Calculated properties

Mo2Te3S in Cm, sheet, 1 layer by HSE06@PBE (remark: doubtful) → electron affinity 3.30 eV
AgInTe2 in R3m, (11-20) surface, 4.7 Å film by GGA-PBE → electron affinity 3.93 eV
CdCl2 in R-3m, sheet, 4 layers by r2SCAN+D3(BJ) → electron affinity 4.13 eV
zirconium(IV) oxide(100) slab in P42/nmc, tetragonal, slab thickness = 7.1 Å by GGA-PBE → electron affinity 2.24 eV; vs lab value: ZrO2 (phase not stated): electron affinity 2.4 eV
HgP4(010) slab in P21/c, monoclinic, slab thickness = 15.6 Å by r²SCAN → electron affinity 4.43 eV
Pb2SnSe2Te in Imm2, (100) surface, 6.5 Å film by HSE (remark: doubtful: the step to a band edge, which was taken from another method's bands, may not hold here) → electron affinity 4.19 eV
BaSr2O3(10-10) slab in P-3m1, trigonal, slab thickness = 9.6 Å by GGA-PBEsol → electron affinity 2.10 eV
In2AlP3(11-20) slab in P3m1, trigonal, slab thickness = 6.2 Å by GGA-PBE → electron affinity 4.67 eV